Task: estimate the DFT-r2SCAN result for an O atom (bonded to 3 In; 3.33 Å from the defect) at an O vacancy holding two H (charge 0; as two H on metals; the missing O was bonded to 2 In, 1 Ga and 1 Zn; nearest metals In at 1.8 Å, Ga at 2.1 Å, Zn at 2.4 Å, In at 2.4 Å and In at 3.4 Å) in amorphous phase of In-Ga-Zn-O with 2:3:1 cation stoichiometry (remark: such values missed their lab check; a learned potential made the glass).
Answer: NQCC C_Q for ¹⁷O 4.18 MHz and EFG asymmetry parameter η 0.82

Task: estimate the DFT-HSE06 result for a zirconium-on-aluminum substitution neighboring an aluminum-site vacancy in wurtzite aluminium nitride (lowest-energy configuration for each charge state) (remark: not checked against measurements).
Answer: trap level Et − Ev (-1/-2) 2.45 eV, pressure coefficient of the (-1/-2) transition level relative to the valence band maximum 4 meV/GPa and pressure coefficient of the depth of the (-1/-2) charge transition level below the conduction band edge 40 meV/GPa

Q: What does r2SCAN+rVV10//rev-vdW-DF2 give for CH₂NH(a) → CH₂N(a) + H(a) on the Ni(111) facet (remark: not checked against measurements)?
A: The ΔE_rxn (species adsorbed separately) is -0.47 eV.

Q: What does r2SCAN with semicore states give for an O atom (bonded to 2 In, 1 Ga and 1 Zn at 1.89 to 2.37 Å) in amorphous-phase InGaZnO₄ (defect-free, melt-quenched sample 7) (remark: such values missed their lab check; a learned potential made the glass)?
A: The NQCC C_Q for ¹⁷O is -2.62 MHz.

Q: What does scalar-relativistic MP2 give for an isolated pair of neutral Hg atoms (lowest electronic state found, relative to the separate atoms) (remark: not checked against measurements)?
A: The V(r = 1.4 Å) is 75.53 eV, the V(r = 1.5 Å) is 50.31 eV, the V(r = 1.6 Å) is 33.18 eV, the V(r = 1.8 Å) is 14.22 eV, the V(r = 2 Å) is 5.986 eV and the V(r = 2.2 Å) is 2.447 eV.

Task: estimate the DFT-r2SCAN result for an O vacancy close to the o-Hf₀.₅Zr₀.₅O₂(100)/a-Al₂O₃ heterointerface (0.7 Å into the amorphous Al2O3 from interface 1, total charge +1, reaction: H in the O vacancy → the vacancy + H on a nearby anion) (remark: one path at one site in one model; not checked against measurements).
Answer: activation energy of the forward reaction 3.63 eV, Ea,rev 0.35 eV and energy difference between final and initial states, E_f − Ei 3.28 eV

Q: What does transition-state theory on ωB97M-V//r2SCAN+rVV10 with a CCSD(T) cluster correction give for the reaction Ge2H6(g) + H* → GeH3* + GeH4(g) (exchange with a surface group; the molecule's Ge atom gives one of its own H atoms to the leaving group, and takes the surface's) at a surface Si atom on hydrogen-covered silicon (001) 2×1 surface (2.36 nm² supercell) (remark: not checked against measurements; a lower path may exist)?
A: The log10(rate/s⁻¹) per free site from the gas at 1 Torr, 400 °C is -8.8, the log10(rate/s⁻¹) per free site from the gas at 1 Torr, 600 °C is -6.1, the log10(rate/s⁻¹) per free site from the gas at 1 Torr, 800 °C is -4.3, the log10(rate/s⁻¹) per free site from the gas at 1 Torr, 1000 °C is -3.1, the log10 of the surface reaction rate constant in s⁻¹, starting from the adsorbed state, at 400 °C is -1.0 and the log10 of the surface reaction rate constant in s⁻¹, starting from the adsorbed state, at 600 °C is 2.3.

Task: estimate the ωB97M-V//ωB97X-D3(BJ) result for gaseous HCl (name: hydrogen chloride).
Answer: ΔE for cation relaxation from the neutral equilibrium structure -0.03 eV

Task: estimate the RPBE on rescaled rev-vdW-DF2 geometries result for atomic Cl on the Si-terminated tetragonal WSi2(112) surface (chlorine coverage of 1.2 nm⁻², most stable position) (remark: the same calculation in rev-vdW-DF2 missed its lab check on pure metals).
Answer: adsorption energy (Cl taken from gaseous HCl minus ½ H2, negative if exothermic) -1.31 eV

Task: estimate the r2SCAN+rVV10 result for Al(NMe2)3 adsorbed on bare RuAl(110) (coverage 1.00 per nm², intact) (remark: some Bader basins are ill defined).
Answer: total Bader charge summed over the adsorbate atoms, net of nuclear charge 0.13 e

Q: What does r2SCAN ΔSCF on r2SCAN+rVV10 geometries give for a C atom (bonded to 3 H and N; one of 2 alike) of intact adsorbed HNMe2 on pristine Rh(111) (adsorbed at an areal density of 1.01/nm²) (remark: its lab check passed, but had no case like this)?
A: The BE(C 1s) relative to the Fermi edge with single-line experimental calibration is 285.58 eV.

Task: estimate the rev-vdW-DF2//r2SCAN+rVV10 result for H2O adsorbed on a full inhibitor layer of HCOOH (bound by HCOOH + NH2* → CHO2* + NH3; 4.3 per nm²) on amorphous Si3N4 with 4.3 NH2 and 4.3 NH per nm² (1.16 nm² cell) (remark: r2SCAN+rVV10 missed its lab check on layers' densities and losses; one patch of a glass that a learned potential made; the slab has a lower form).
Answer: E_ads of the molecule (negative = bound) -0.45 eV

Q: What does optB88-vdW//r2SCAN+rVV10 give for the reaction O-H* + RuO4 → O-RuO3(OH)* on hydroxylated wurtzite ZnO(0001) (5.6 bridging OH/nm²) (surface cell area 1.08 nm²) (remark: r2SCAN+rVV10 missed its lab check on barriers; a higher saddle may lie on the way; the path was followed in a higher electronic state; the polar slab has an unscreened field)?
A: The energy of the transition state with respect to the separated reactants is -0.68 eV.

Task: estimate the r2SCAN+rVV10 result for a 2-atom Mn cluster on a single sheet of h-BN (unreacted on the surface) (remark: this method missed its lab check).
Answer: energy of the heaped or upright form less the flat-lying form 0.68 eV

Task: estimate the RPBE on rescaled r2SCAN geometries result for an isolated [0001] nanowire with a diameter of 0.48 nm, made of MoP (molybdenum monophosphide) (P-6m2, no. 187) (wire stoichiometry Mo₂P₂, 4 atoms in the 1D unit cell) (remark: partly reconstructed from the ideal cut).
Answer: smearing-broadened DOS(EF) for an in-gap Fermi level 0.0022 states/(eV atom)

Task: estimate the r2SCAN with HSE06 band edges result for a silicon-on-lead substitution in tetragonal lead titanium oxide (remark: a lower state may be missing).
Answer: ZPL (h⁺ capture at q = +1) 2.25 eV, Franck–Condon relaxation energy on hole trapping by the +1 charge state 1.63 eV, mean phonon energy ħω for hole capture at q = +1 57 meV, lower bound on the Huang–Rhys factor S for hole capture in charge state +1 28.7 and classical barrier for nonradiative hole capture in charge state +1 0.06 eV

Q: What does CCSD(T)//ωB97X-D3(BJ) give for the gas-phase dissociation Ge(OMe)3 → Ge(OMe)2 + OCH3 (remark: not checked against measurements)?
A: The energy required to break the bond at T = 0 K is 1.55 eV.

Task: estimate the ωB97M-V/C-PCM//B3LYP-D4 result for the aqueous oxidation of the Si-H bond of Si(GeH3)(OH)2-H (a cluster model of SiGe) by H2O2 (3 further explicit waters, etchant at 1 mol/L, multistep oxidation) (remark: this method missed its lab check; the change with temperature is unreliable).
Answer: common logarithm of the transition-state theory (TST) rate per bond per second in 1 molar etchant at 80 °C -7.0

Task: estimate the RPBE result for diffusion of the Ni vacancy along the coincidence interface of Si-terminated NiSi2(111) with Ti-terminated TiN(111) (7:12 supercell match, relative rotation 10.9°, with the strain (-2.8% and -2.8%) applied to TiN) (remark: the same calculation in r2SCAN missed its lab check; an idealized interface).
Answer: defect segregation energy with respect to bulk NiSi₂ (negative = bound) -0.34 eV

Q: What does harmonic transition-state theory on optB88-vdW//rev-vdW-DF2 give for adsorbed SiH₄ + adsorbed Br → adsorbed SiH₃ + adsorbed HBr on Si-terminated tetragonal MoSi₂(112) (remark: the same calculation in rev-vdW-DF2 missed its lab check on barriers)?
A: The base-10 logarithm of the per-site forward rate constant in s⁻¹ at 200 °C and unit coverages is -3.0, the base-10 logarithm of the per-site forward rate constant in s⁻¹ at 300 °C and unit coverages is -0.5, the base-10 logarithm of the per-site forward rate constant in s⁻¹ at 400 °C and unit coverages is 1.2 and the log10 of the reverse rate constant in s⁻¹ at 300 °C, per site at unit coverages is 6.3.

Task: estimate the r2SCAN+rVV10 result for NF₃/m-HfO₂(-111), hydroxylated (terminal OH: 2.3 nm⁻², bridging OH: 2.3 nm⁻², H₂O: 2.3 nm⁻²) (molecular adsorption, coverage 0.76 nm⁻²) (remark: not checked against measurements; at best metastable, as a reacted form is lower in r2SCAN+rVV10).
Answer: E_slab+ads − E_slab − E_ads,free -0.48 eV

Task: estimate the scalar-relativistic CCSD(T) result for a pair of neutral V and As atoms in vacuum (lowest state found, E(AB) − E(A) − E(B)) (remark: not checked against measurements).
Answer: V(r = 0.6 Å) 697.0 eV, V(r = 0.7 Å) 420.0 eV, V(r = 0.8 Å) 265.0 eV, V(r = 0.9 Å) 168.5 eV, V(r = 1 Å) 107.0 eV and V(r = 1.1 Å) 67.86 eV

Q: What does DFT-r2SCAN give for a carbon-on-germanium substitution in zinc-blende Ge₀.₅Si₀.₅?
A: The Bader charge on C for defect charge state q = 0 is -2.39 e.

Q: What does DD-PBE0 on HSE06 geometries give for a carbon-on-oxygen substitution neighboring a copper interstitial in alpha-quartz silicon dioxide (P3₂21, no. 154) (charge 0, spin 1/2, about C1 symmetry, nucleus: Si with 3 O at 1.63 to 1.65 Å and 1 C at 1.76 Å, 1.76 Å from the atom with the most spin, mean of 2 alike) (remark: the isotropic part lacks core polarization)?
A: The isotropic part of the ²⁹Si hyperfine tensor is 42.2 MHz and the A_dip(²⁹Si) (A∥ = A_iso + 2A_dip) is -2.94 MHz.

Task: estimate the LAK on r2SCAN geometries result for an O atom (bonded to 2 In, 1 Ga and 1 Zn; to 1 In, 1 Ga and 1 Zn without the defect; 3.30 Å from the defect) at interstitial H (charge -1; as H on metal; nearest metals Zn at 1.6 Å, In at 2.1 Å, Ga at 2.7 Å, In at 2.8 Å and In at 3.3 Å) in amorphous phase of In-Ga-Zn-O with 2:2:1 cation stoichiometry (remark: such values missed their lab check; a learned potential made the glass; usually not the lowest form at this charge; includes a lasting rearrangement of the glass).
Answer: NQCC C_Q for ¹⁷O 0.84 MHz

Task: estimate the r2SCAN on HSE06 geometries result for a carbon-on-oxygen substitution neighboring a hydrogen interstitial in monoclinic zirconium oxide (charge 0, spin 1/2, on the O site with 3 Zr at a mean 2.09 Å, about C1 symmetry, nucleus: C with 1 H at 1.10 Å and 3 Zr at 2.20 to 2.33 Å, part of the defect and with the most spin) (remark: this charge is never the stable one; in a test radical the isotropic part was over 25% off the all-electron value).
Answer: isotropic ¹³C hyperfine coupling constant 107 MHz and ¹³C anisotropic hyperfine parameter b (A∥ = a + 2b) 64.3 MHz

Q: What does DFT-r2SCAN give for a Zn atom (bonded to 5 O; 3.42 Å from the defect) at an O vacancy (charge 0; the missing O was bonded to 2 In and 2 Zn; nearest metals Zn at 2.1 Å, In at 2.3 Å, Zn at 2.3 Å, In at 2.5 Å and Zn at 2.9 Å) in amorphous phase of In-Ga-Zn-O with 5:1:6 cation stoichiometry (remark: such values missed their lab check; a learned potential made the glass; it may ionize in a larger cell)?
A: The ⁶⁷Zn NQCC (C_Q) is -18.0 MHz and the EFG asymmetry parameter η is 0.27.

Task: estimate the DFT-r2SCAN result for a silicon vacancy close to the Si(001)/Si₃N₄ interface (5.5 Å past interface 2 into silicon, position bonded to 4 Si, electron chemical potential at the Si VBM, atomic chemical potential from Si) (remark: one site in one model; not checked against measurements).
Answer: defect formation energy in charge state 0 2.55 eV, defect formation energy in charge state -1 3.33 eV and defect formation energy in charge state -2 4.38 eV

Q: What does DFT-r2SCAN give for an O atom (bonded to 1 Ga and 3 Zn; 3.02 Å from the defect) at an O vacancy (charge 0; the missing O was bonded to 4 Zn; nearest metals Zn at 1.6 Å, Zn at 1.7 Å, Zn at 1.8 Å, Zn at 1.9 Å and Zn at 2.7 Å) in amorphous phase of In-Ga-Zn-O with 1:3:6 cation stoichiometry (remark: not checked against measurements; a learned potential made the glass; with the core hole its sign may differ)?
A: The initial-state O 1s core-level binding energy shift relative to the O average in the defect-free film is 0.06 eV and the change in the atom's initial-state O 1s binding energy on introducing the defect is -0.03 eV.

Task: estimate the RPBE//rev-vdW-DF2 result for CH2NC(CH2)N adsorbed on Si-terminated NiSi2(111) (remark: the same calculation in rev-vdW-DF2 missed its lab check).
Answer: E_f [CH₄(g)/NH₃(g)/H₂(g) reference] 5.67 eV

Task: estimate the LAK on r2SCAN geometries result for an O atom (bonded to 3 In; 2.97 Å from the defect) at interstitial H (charge +1; as a hydroxyl; nearest metals Zn at 2.5 Å, In at 2.6 Å, In at 2.9 Å, In at 3.1 Å and Ga at 3.2 Å) in amorphous phase of In-Ga-Zn-O with 4:2:3 cation stoichiometry (remark: such values missed their lab check; a learned potential made the glass).
Answer: NQCC C_Q for ¹⁷O 5.99 MHz

Q: What does r2SCAN+rVV10 give for a free-standing rutile (P42/mnm) GeO₂(101) slab with 6 cation layers (-2% in-plane biaxial strain, unpassivated) (remark: not checked against measurements; the k-mesh can miss a band edge)?
A: The bulk-referenced electron affinity (average of the two surfaces) is 5.31 eV.